Computed values

Formula	Case	Theory	Remark	net Bader charge of the germanium atom under attack [e]	Bader charge q(O) of the leaving atom [e]	AIM charge on the oxygen atom from the reactant molecule [e]	Bader charge on the transferred H atom [e]
GeO₂ in non-crystalline form	reaction Ge-O + H2O → Ge-OH + H-O of one molecule with one Ge-O bond, at the top of the reaction barrier for one typical 1.75 Å bond, first shell of attacked Ge: 4 O, of departing O: 2 Ge, starting angle at O 122°	r2SCAN+rVV10	a learned potential made the glass; the attacked bond doesn't fully break	2.55	-1.29	-1.29	0.64